Calculated properties

Q: What does HSE06 give for CoIr5Si3 in I-4m2?
A: The calculated band gap is 0.00 eV.

Task: estimate the PET-OMat-S (machine-learned potential) result for SrPb5Se6 in C2/m.
Answer: shear modulus (Hill average) 23.88 GPa, Young's modulus (Hill average) 61.17 GPa, Poisson's ratio (Hill average) 0.281, longitudinal speed of sound in a polycrystal 3.276 km/s, transverse speed of sound in a polycrystal 1.808 km/s and elastic Debye temperature 192.5 K

Q: What does LDA give for orthorhombic NiPtFeSi3 in Pmm2, no. 25?
A: The density of states within about 0.2 eV of the Fermi level is 0.650 states/eV per atom.

Task: estimate the r²SCAN result for hexagonal ScTe in P63/mmc, no. 194 (+2% biaxial strain in the (0001) plane).
Answer: calculated band gap 0.00 eV